Simulation summary

compound	symmetry	theory	remark	result
AlO₄N	P2₁, monoclinic	DFT-HSE06	-	theoretical smallest valence-to-conduction band separation at the same k-point 5.43 eV
SnCoO₄	Pbcn, orthorhombic	r2SCAN+U	-	theoretical smallest valence-to-conduction band separation at the same k-point 1.33 eV
Hf₃AlN₅	P2₁/m, monoclinic	DFT-r2SCAN	-	theoretical smallest valence-to-conduction band separation at the same k-point 1.44 eV
Li₃MnSiO₆	P2₁/m, monoclinic	DFT-HSE06	-	theoretical smallest valence-to-conduction band separation at the same k-point 2.51 eV; density 3.16 g cm⁻³; signed distance to the hull of all other phases (positive above) 207 meV per atom
Zr3Nb4N8	Cm	DFT-r2SCAN	-	theoretical smallest valence-to-conduction band separation at the same k-point 0.26 eV
WAg₂CaS₄	P1̄, triclinic	DFT-r2SCAN	-	theoretical smallest valence-to-conduction band separation at the same k-point 1.31 eV
FeRhO₆S	P1̄, triclinic	r2SCAN+U+rVV10	-	theoretical smallest valence-to-conduction band separation at the same k-point 1.04 eV
NdCu2O4	C2/c	r2SCANh	4f levels left out	theoretical smallest valence-to-conduction band separation at the same k-point 1.58 eV
W₂TaMn₅O₁₂	P1, triclinic	r2SCAN+U	-	theoretical smallest valence-to-conduction band separation at the same k-point 1.37 eV
SrRbSi₂NH₆F₂₂	P1, triclinic	DFT-HSE06	-	theoretical smallest valence-to-conduction band separation at the same k-point 7.05 eV
YLaSiS₅	P2₁/c, monoclinic	r2SCAN+rVV10	-	theoretical smallest valence-to-conduction band separation at the same k-point 2.86 eV
Re₂Ba₃O₉	C2, monoclinic	DFT-HSE06	-	theoretical smallest valence-to-conduction band separation at the same k-point 1.61 eV; density 7.68 g cm⁻³; signed distance to the hull of all other phases (positive above) 6 meV per atom
CoWO₆C	P2₁/c, monoclinic	r2SCAN+U+rVV10	-	theoretical smallest valence-to-conduction band separation at the same k-point 2.69 eV
Sr4CuO5	Cmcm	DFT-r2SCAN	-	theoretical smallest valence-to-conduction band separation at the same k-point 1.24 eV
Fe₃LiO₂Cl₆	P3̄m1, trigonal	r2SCAN+U+rVV10	-	theoretical smallest valence-to-conduction band separation at the same k-point 1.98 eV
PIO₄	I4̄, tetragonal	DFT-HSE06	-	theoretical smallest valence-to-conduction band separation at the same k-point 3.62 eV